DFT results

monoclinic HfO2 (space group P21/c), Mg on Hf's site next to S on O's site, charge +1, spin 1/2, on the O site with 3 Hf at a mean 2.08 Å, about C1 symmetry, nucleus: O with 3 Hf at 2.10 to 2.18 Å and 1 Mg at 2.13 Å, 2.92 Å from the atom with the most spin by r2SCAN on HSE06 geometries (remark: this charge is never the stable one; the sign means little, as η is near 1) → C$_{Q}$(¹⁷O) 1.14 MHz
α-Al$_{2}$O$_{3}$, Ga-on-Al substitution complexed with an interstitial Cu atom, charge +2, spin 1/2, about C1 symmetry, nucleus: O with 4 Al at 1.89 to 2.10 Å and 1 Cu at 2.00 Å, 2.0 Å from the atom with the most spin by r2SCAN on HSE06 geometries → C$_{Q}$(¹⁷O) 1.87 MHz, net spin within the atom's Voronoi cell 0.046 electrons